Computed values

Task: estimate the r2SCAN result for monoclinic La5Al2Sn5 (space group C2/m).
Answer: L* 75, a* coordinate in CIELAB color space 1, color parameter b* 1 and C* (CIELAB color) 2

Task: estimate the r2SCAN result for tetragonal Ca2MgCu4Ge3 (space group P-4m2).
Answer: L* 76, a* coordinate in CIELAB color space 7, color parameter b* 7 and C* (CIELAB color) 10

Task: estimate the r2SCAN result for Pd5AuAl (space group P4/mmm).
Answer: L* 80, a* coordinate in CIELAB color space 1, color parameter b* 4 and C* (CIELAB color) 4

Task: estimate the r2SCAN result for tetragonal PdZn3 (space group I4/mmm).
Answer: L* 81, a* coordinate in CIELAB color space -1, color parameter b* 3 and C* (CIELAB color) 3

Task: estimate the r2SCAN+rVV10 result for tetragonal Sn5SbSe4 (space group I4/m).
Answer: L* 85, a* coordinate in CIELAB color space -3, color parameter b* 1 and C* (CIELAB color) 3

Task: estimate the r2SCAN result for orthorhombic ScTi3Ru4 (space group Pmmm).
Answer: L* 81, a* coordinate in CIELAB color space 0.00, color parameter b* 0.00 and C* (CIELAB color) 0.00

Task: estimate the r2SCAN result for tetragonal LaPdAuGa2 (space group P4/nmm).
Answer: L* 81, a* coordinate in CIELAB color space -1, color parameter b* 13 and C* (CIELAB color) 13

Task: estimate the r2SCAN result for antiperovskite Dy3AlC.
Answer: L* 74, a* coordinate in CIELAB color space 3, color parameter b* -7 and C* (CIELAB color) 7

Task: estimate the r2SCAN result for Sc4RhAl (space group F-43m).
Answer: L* 80, a* coordinate in CIELAB color space -3, color parameter b* 5 and C* (CIELAB color) 6

Task: estimate the r2SCAN result for orthorhombic Ba2Pd5Cu5 (space group Pmmm).
Answer: L* 76, a* coordinate in CIELAB color space 0.00, color parameter b* 1 and C* (CIELAB color) 1

Task: estimate the r2SCAN+rVV10 result for Nb2CTeSe (space group P3m1).
Answer: L* 71, a* coordinate in CIELAB color space 6, color parameter b* -4 and C* (CIELAB color) 7

Task: estimate the r2SCAN result for Ag4AuZn10 (space group C2/m).
Answer: L* 89, a* coordinate in CIELAB color space 5, color parameter b* 3 and C* (CIELAB color) 6

Task: estimate the r2SCAN result for trigonal ScZr2N3 (space group P-3m1).
Answer: L* 91, a* coordinate in CIELAB color space -14, color parameter b* 68 and C* (CIELAB color) 69

Task: estimate the r2SCAN result for tetragonal NiCu2Au (space group I-4m2).
Answer: L* 83, a* coordinate in CIELAB color space -1, color parameter b* 4 and C* (CIELAB color) 4

Q: What does r2SCAN give for tetragonal Mg4Ag5Zn (space group P4/mmm)?
A: The L* is 87, the a* coordinate in CIELAB color space is -3, the color parameter b* is -5 and the C* (CIELAB color) is 6.

Q: What does r2SCAN give for orthorhombic Ca2Ni2Zn (space group Immm)?
A: The L* is 77, the a* coordinate in CIELAB color space is 2, the color parameter b* is -2 and the C* (CIELAB color) is 3.

Q: What does r2SCAN give for YScAs2 (space group P4/mmm)?
A: The L* is 69, the a* coordinate in CIELAB color space is 1, the color parameter b* is 1 and the C* (CIELAB color) is 1.

Q: What does r2SCAN give for monoclinic Pd8Ga2Al (space group C2/m)?
A: The L* is 80, the a* coordinate in CIELAB color space is 0.00, the color parameter b* is 4 and the C* (CIELAB color) is 4.

Q: What does r2SCAN give for austenite Mn2NiGa?
A: The L* is 71, the a* coordinate in CIELAB color space is 2, the color parameter b* is -3 and the C* (CIELAB color) is 4.

Task: estimate the r2SCAN result for triclinic Mg2In5Ga2 (space group P-1).
Answer: L* 93, a* coordinate in CIELAB color space 0.00, color parameter b* 0.00 and C* (CIELAB color) 0.00

Q: What does r2SCAN give for ZrNbSi (space group P4/nmm)?
A: The L* is 77, the a* coordinate in CIELAB color space is -1, the color parameter b* is -2 and the C* (CIELAB color) is 2.

Q: What does r2SCAN give for tetragonal Y5AuGa4 (space group P4/mmm)?
A: The L* is 82, the a* coordinate in CIELAB color space is 0.00, the color parameter b* is 0.00 and the C* (CIELAB color) is 0.00.

Q: What does r2SCAN give for cubic Ba2SrSbO6 (space group Fm-3m)?
A: The L* is 31, the a* coordinate in CIELAB color space is -1, the color parameter b* is -7 and the C* (CIELAB color) is 7.

Task: estimate the r2SCAN result for Sr3Ir3Ga8 (space group Immm).
Answer: L* 76, a* coordinate in CIELAB color space -1, color parameter b* 0.00 and C* (CIELAB color) 1

Task: estimate the r2SCAN result for HfNbSn (space group I4mm).
Answer: L* 77, a* coordinate in CIELAB color space 2, color parameter b* 0.00 and C* (CIELAB color) 2

Q: What does r2SCAN give for tetragonal Y2Rh4GaGe3 (space group P-4m2)?
A: The L* is 76, the a* coordinate in CIELAB color space is 0.00, the color parameter b* is 3 and the C* (CIELAB color) is 3.

Q: What does r2SCAN give for monoclinic Hf5TaN6 (space group C2/m)?
A: The L* is 95, the a* coordinate in CIELAB color space is 0.00, the color parameter b* is 5 and the C* (CIELAB color) is 5.

Q: What does r2SCAN give for monoclinic Cu2Ag7 (space group C2/m)?
A: The L* is 94, the a* coordinate in CIELAB color space is 0.00, the color parameter b* is 14 and the C* (CIELAB color) is 14.

Task: estimate the r2SCAN result for monoclinic Hf6P2S (space group C2/m).
Answer: L* 76, a* coordinate in CIELAB color space 1, color parameter b* 3 and C* (CIELAB color) 3

Q: What does r2SCAN give for orthorhombic NbCr2P (space group Cmcm)?
A: The L* is 78, the a* coordinate in CIELAB color space is 2, the color parameter b* is 0.00 and the C* (CIELAB color) is 2.

Task: estimate the r2SCAN result for orthorhombic RhPt3Ga (space group Cmcm).
Answer: L* 85, a* coordinate in CIELAB color space 0.00, color parameter b* 4 and C* (CIELAB color) 4

Task: estimate the r2SCAN result for tetragonal LaY4Mg (space group P4/mmm).
Answer: L* 78, a* coordinate in CIELAB color space 1, color parameter b* -2 and C* (CIELAB color) 2